First-principles data

monoclinic HfO2 in P2_1/c, Nb_Hf–F_i complex, charge -2, spin 1, about C1 symmetry, nucleus: Hf with 7 O at 2.01 to 2.27 Å, 3.37 Å from the atom with the most spin by PBEsol on HSE06 geometries → atomic spin population (Voronoi partitioning) 0.012 electrons